r2SCAN+rVV10 gives 5-atom Co nucleus on a Pt(111) substrate (without surface reaction) (remark: this method missed its lab check) an energy of the heaped or upright form less the flat-lying form of 0.89 eV.

rev-vdW-DF2 predicts that 2-atom Ru cluster on a free-standing MoS2 monolayer with 1/16 of the top-layer S atoms removed (without surface reaction) (remark: the same calculation in r2SCAN+rVV10 missed its lab check; only one of the forms has an atom in the vacancy; the heaped form may be barely stable, or a saddle) has an energy of the heaped or upright form less the flat-lying form of 3.26 eV.

rev-vdW-DF2 gives Ni_2 on monolayer h-BN (without surface reaction) (remark: the same calculation in r2SCAN+rVV10 missed its lab check) an energy of the heaped or upright form less the flat-lying form of -0.15 eV.

DFT (PBEsol) gives 5-atom Ir nucleus on a Cu(111) substrate (without surface reaction) (remark: the same calculation in r2SCAN+rVV10 missed its lab check; a larger cell may hold a lower, longer shape) an energy of the heaped or upright form less the flat-lying form of 0.69 eV.

DFT (PBEsol) gives a 3-atom Sb cluster on bare α-Al2O3(0001) (unreacted with the surface) (remark: the same calculation in r2SCAN+rVV10 missed its lab check; the flat form isn't level) an energy of the heaped or upright form less the flat-lying form of 1.33 eV.

r2SCAN+rVV10 gives Pt_6/WC(0001)-W (clean surface, W-terminated) (without surface reaction) (remark: this method missed its lab check; a larger cell may hold a lower, longer shape) an energy of the heaped or upright form less the flat-lying form of 1.84 eV.

RPBE gives 6-atom Ti nucleus on a Mo(110) substrate (without surface reaction) (remark: the same calculation in r2SCAN+rVV10 missed its lab check) an energy of the heaped or upright form less the flat-lying form of 1.81 eV.

r2SCAN+rVV10 gives a 2-atom Mo cluster on Si(111), with one CH3 on each top Si atom (unreacted with the surface) (remark: this method missed its lab check; rests on an intact structure that is metastable against reacting with the surface) an energy of the heaped or upright form less the flat-lying form of 0.08 eV.

DFT (PBEsol) gives Co2 cluster adsorbed on monolayer WSe2 (without surface reaction) (remark: the same calculation in r2SCAN+rVV10 missed its lab check; an atom lies within the surface; rests on an intact structure that is metastable against reacting with the surface; the flat form isn't level) an energy of the heaped or upright form less the flat-lying form of 1.07 eV.

DFT (PBEsol) gives 6-atom Ti nucleus on an Al(111) substrate (without surface reaction) (remark: the same calculation in r2SCAN+rVV10 missed its lab check; a larger cell may hold a lower, longer shape; rests on an intact structure that is metastable against reacting with the surface) an energy of the heaped or upright form less the flat-lying form of 0.54 eV.

r2SCAN+rVV10 gives Rh_n (n = 5) on O-precovered Ru(0001) (¼ ML O in hcp hollows, 2×2 periodicity) (without surface reaction) (remark: this method missed its lab check; rests on an intact structure that is metastable against reacting with the surface; the program warned about an electronic state; the slab's magnetism may be an artefact) an energy of the heaped or upright form less the flat-lying form of 1.12 eV.

RPBE gives Ir6 cluster on Ir(111) (without surface reaction) (remark: the same calculation in r2SCAN+rVV10 missed its lab check) an energy of the heaped or upright form less the flat-lying form of 0.91 eV.